1. B3AlN4 (P3m1): DFT (PBEsol) (remark: without LO-TO splitting) top optical phonon 1204 cm-1
2. EuCoAl (Pnma): PBE+U energy of formation -0.09 eV/atom